Simulation summary

When orthorhombic In₃P₂As [Imm2] is calculated with GGA-PBEsol, the heat of formation is -0.20 eV per atom.
We ran r²SCAN+D3(BJ) on monoclinic HfZrSe₂Te₂ [Cm] (biaxially strained by +3% in the (100) plane) and found that its lowest zone-center optical phonon frequency (negative if imaginary) is 58.44 1/cm.
We ran r²SCAN on Ca2AuP [R3m] and found that its heat of formation is -1.01 eV per atom.
We ran GGA-PBEsol on orthorhombic Na₂Ag₂TiS₄ [C222] (remark: without LO-TO splitting) and found that its top zone-centre optical mode is 411 1/cm.
When tetragonal K₂MnH₅ [P4/mmm] is calculated with WC (remark: not the ground state), the average DOS within approximately ±0.4 eV of the Fermi level is 0.454 states/eV per atom and the largest single-site spin moment (m_max) is 2.480 μ_B.
We ran r²SCAN+D3(BJ)-ATM on monoclinic Zn₃Ga₃SbAs₂S₃ [Cm] and found that its electron effective mass is 0.15 m_0.
We ran SG4 on rhombohedral BTe [R3̄m] and found that its calculated VBM–CBM gap is 1.24 eV.
When monoclinic Cs₈AsPI₂ [C2/m] is calculated with PET-OMat-S (machine-learned potential), the bulk modulus B_0 is 6 GPa.